free-standing (011) slab of polar orthorhombic (Pca21) ZrO2 with 12 cation layers, polar c axis, bare surfaces by LDA on r2SCAN+rVV10 geometries (remark: not checked against measurements) => parent bulk phase energy with the monoclinic (P21/c) bulk set to zero 40.1 meV per cation